Computed values

Q: What does v2-sregTM give for a freestanding sheet of S2 Se1 Sn2 Te1 [Pm, monoclinic] (2 layers)?
A: The DOS within ~0.2 eV of E_F is 0.096 states/eV per atom.